First-principles data

Task: estimate the G₀W₀@r2SCAN result for Rh4SnSb [Cmcm].
Answer: inelastic lifetime τ of 2 eV electrons in the G0W0 approximation 5.8 fs, λ$_{IMFP}$ of electrons at an energy of 2 eV (G0W0) 3.4 nm, λ$_{IMFP}$ of electrons at an energy of 5 eV (G0W0) 1.5 nm, G0W0 hole lifetime at 2 eV 3.2 fs and hole IMFP at 2 eV (G0W0) 0.6 nm

Q: What does r2SCAN+U give for BaBi3Fe3TiO12 [R3]?
A: The ΔE$_f$ is -1.99 eV/atom.

Task: estimate the r2SCANh result for fergusonite LaNbO$_4$ [#15].
Answer: net spin moment 0.00 μB per atom

Task: estimate the DFT-r2SCAN result for the (130) surface of Sr2ZnSbP [Cmc21].
Answer: surface formation energy 0.67 J/m2

Task: estimate the r2SCAN+U result for the (211) sillenite Bi$_{25}$FeO$_{40}$ surface [#195].
Answer: surface formation energy 0.54 J/m2

Task: estimate the DFT-HSE06 result for spinel ZnGa$_2$O$_4$ [#227].
Answer: phonon thermal conductivity in the direction of highest conductivity at room temperature from HSE06 Boltzmann transport calculations 23.34 W/m-K

Task: estimate the DFT-r2SCAN result for Sc$_3$RuB$_7$ [#63].
Answer: crystal density 4.63 g/cc, energy above the convex hull of competing phases 23 meV/atom, cohesive energy per atom 6.44 eV/atom and electronic density of states at the Fermi level N(E$_F$) 0.28 per eV per atom

Q: What does DFT-r2SCAN give for Tl$_2$S$_3$ [#9]?
A: The K$_0$ is 20 GPa.